Calculated properties

AuAl in P21/m, 0.2 at.% excess Al, cell with β = 92° by r²SCAN + dilute-defect thermodynamics (remark: this method missed its lab check on diffusion in compounds; a lower path may exist) -> effective activation energy at 300 °C of diffusion by the Au vacancy, formation plus migration (across (001)) 1.65 eV, effective activation energy at 300 °C of diffusion by the Al antisite-vacancy pair, formation plus migration (across (001)) 1.51 eV, effective activation energy at 300 °C of diffusion by the Au antisite-vacancy pair, formation plus migration (across (001)) 4.10 eV, effective activation energy at 300 °C of diffusion by the divacancy, formation plus migration (across (001)) 2.24 eV, effective activation energy at 300 °C of diffusion by the Al interstitial, formation plus migration (across (001)) 2.29 eV